Simulation summary

Within HSE06 + SOC, the In$_{0.3125}$Ga$_{0.6875}$As$_{0.625}$P$_{0.375}$/GaAs$_{1-x}$P$_{x}$ (x = 0.125) interface (substrate: GaAs(110)) is found to have a conduction-band edge of the second layer above that of the first layer of 0.075 eV, a valence-band edge of the first layer above that of the second layer of -0.027 eV, a calculated E$_{g}$(first layer) of 1.339 eV and a calculated E$_{g}$(second layer) of 1.387 eV. Fm-3m HfO2(110) on P-4m2 InGaP2(100) [zincblende (110)] was studied in r2SCAN+rVV10 with HSE06 band edges, where its valence-band edge of the film above that of the substrate equals -2.22 eV and its conduction-band edge of the film above that of the substrate equals 1.43 eV. Within r2SCAN with hybrid band edges, amorphous P0.8Mg0.2O2.2 on monolayer MoS2 (remark: a learned potential made the glass; this method failed its lab check) is found to have a conduction band offset (insulator minus the semiconductor) of 2.869 eV and a valence band offset (barrier for holes from the semiconductor into the insulator) of 4.214 eV. the Ca (111)/tetragonal zirconia-structured HfO$_{2}$ (101) interface was studied in r2SCAN+rVV10 (remark: this method failed its lab check), where its ideal work of separation (W$_{sep}$) equals 1.07 J m⁻², its work of adhesion (capped at twice the metal surface energy) equals 1.07 J m⁻² and its equilibrium wetting angle θ$_{eq}$ equals 25 degrees. Within r2SCAN+rVV10 with HSE06 band edges, F-43m ErNiSb(110) on R3c BiAlO3(11-20) (remark: 4f levels left out) is found to have a valence-band edge of the film above that of the substrate of 2.77 eV. the Re (0001)/C49-structured TiSi$_{2}$ (111) interface was studied in r2SCAN+rVV10 (remark: this method failed its lab check), where its ideal work of separation (W$_{sep}$) equals 3.99 J m⁻², its work of adhesion (capped at twice the metal surface energy) equals 3.99 J m⁻² and its equilibrium wetting angle θ$_{eq}$ equals 76 degrees. the GaAs/Be$_{0.8}$Y$_{0.2}$O$_{1.1}$ interface was studied in r2SCAN meta-GGA (remark: a learned potential made the glass; this method failed its lab check), where its dielectric layer mass density equals 3.350 g cm⁻³ and its insulator ε$_{∞}$ equals 3.022. InSe (0001) [P6$_{3}$/mmc] on an orthorhombic Ag$_{2}$O$_{3}$ (110) substrate was studied in r2SCAN+rVV10 with HSE06 band edges, where its valence-band edge of the film above that of the substrate equals 0.86 eV and its conduction-band edge of the film above that of the substrate equals 0.28 eV. Within r2SCAN+rVV10 with HSE06 band edges, tetragonal Si$_{3}$Ge (112) [diamond structure (110)] covered by cubic NiAl (110) (remark: this method failed a lab check: a barrier's change between two metals on one substrate) is found to have an electron barrier height of 0.19 eV and a hole barrier height of 0.63 eV. Pm-3m NiAl(110) on I-42d ZnGeAs2(110) was studied in r2SCAN+rVV10 (remark: this method failed a lab check: work of separation), where its separation work equals 1.54 J m⁻². Within r2SCAN+rVV10 with HSE06 band edges, hexagonal K$_{3}$Bi (0001) covered by hexagonal Tm (0001) (remark: this method failed a lab check: a barrier's change between two metals on one substrate; 4f levels left out) is found to have an electron barrier height of -0.62 eV and a hole barrier height of 0.79 eV. R-3m SrSn2As2(0001) on P63/m Si3N4(10-10) was studied in r2SCAN+rVV10 with HSE06 band edges (remark: this method failed a lab check: a barrier's change between two metals on one substrate), where its electron barrier height equals 3.74 eV and its hole barrier height equals 2.06 eV.